Calculations on holes in Ba2TiS4 [P21/m] with HSE06+SOC yield a thermopower at 300 K for a doping level of 1e+18 cm⁻³ of 642 uV/K, a thermopower at 300 K for a doping level of 1e+19 cm⁻³ of 444 uV/K, a thermopower at 300 K for a doping level of 1e+20 cm⁻³ of 249 uV/K and a thermopower at 300 K for a doping level of 1e+21 cm⁻³ of 70 uV/K. Calculations on Ba2ZnMoN4 [Pmmn] with r²SCAN yield a maximum polar LO phonon wavenumber of 924 cm^-1. Calculations on negative charge carriers (e⁻) in Sc2Te3 [P-31c] with r2SCAN+SOC (remark: The undoped crystal's own electrons and holes change the coefficient by 10 μV/K or more up to 10¹⁹ per cm³ at 300 K, up to 10²⁰ at 600 K and up to 10²⁰ at 900 K, and the second set's often at heavier doping and lower temperature too. Those values, of which some even have their sign reversed, hang on the gap, and on giving electrons and holes the same relaxation time. r2SCAN usually makes a gap too narrow. HSE06 gives these bands a gap of 0.54 eV) yield a maximum S²σ/τ at 300 K of 19 ×10¹⁰ W/(m K² s), a maximum S²σ/τ at 600 K of 29 ×10¹⁰ W/(m K² s) and a maximum S²σ/τ at 900 K of 32 ×10¹⁰ W/(m K² s). Calculations on BiGdO4 [P2_1/c] with r²SCAN yield an E_hull of 0.0 meV/atom, an atomisation energy per atom of 5.10 eV atom⁻¹, a calculated density of 8.64 g/cc and a formation enthalpy with spin-orbit coupling of -2.079 eV atom⁻¹.